Computed values

Formula  System  Method  Remark  Result
a-InGaO (In:Ga = 3:1)  O atom (bonded to 1 In and 2 Ga; 3.20 Å from the defect) at an O vacancy (charge 0; the missing O was bonded to 2 In and 1 Ga; nearest metals Ga at 1.6 Å, In at 2.0 Å, In at 2.6 Å, In at 2.9 Å and In at 3.7 Å)  HSE06 on r²SCAN geometries  such values missed their lab check; a learned potential made the glass  nuclear quadrupole coupling constant C_Q of ¹⁷O 4.16 MHz
N2O adsorbed on Si(100)-(2×1), with one Cl on each dimer atom  coverage 0.85 per nm², intact  RPBE-D3//r²SCAN+rVV10  not checked against measurements; at best metastable, as a reacted form is lower in r2SCAN+rVV10  adsorption energy E_ads (negative = exothermic) -0.12 eV
non-crystalline SiO2 with 4.1 surface OH groups per square nanometer  reaction OH* + CF3C2H4SH → C3H4F3S* + H2O, surface cell area 1.45 nm²  ωB97M-V//r²SCAN+rVV10  not checked against measurements; one patch of a glass that a learned potential made; the slab has a lower form  reaction energy to the adsorbed products, relative to the separated reactants 0.12 eV; reaction energy between isolated reactants and isolated products 0.30 eV; energy required to desorb the gaseous product 0.18 eV
SiCl4 on fluorinated cubic bixbyite In2O3(111) at 10.1 F nm⁻²  coverage 0.56 per nm², reacted: split into SiFCl2 (with F from the surface, on In and O) and 2 × Cl (on In), 2 Si-Cl bonds opened  rev-vdW-DF2//r²SCAN+rVV10  not checked against measurements; one of several forms of this termination; other products may be lower  energy change on reactive adsorption of the gas-phase molecule (negative if exothermic) -1.68 eV